Computed values

1. AlGaGe2S6 [P312]: BEEF-vdW (remark: doubtful: it includes the strain energy of another functional's geometry) mixing energy relative to AlGeS3 and GaGeS3 in the P-31m structure 1.117 meV atom⁻¹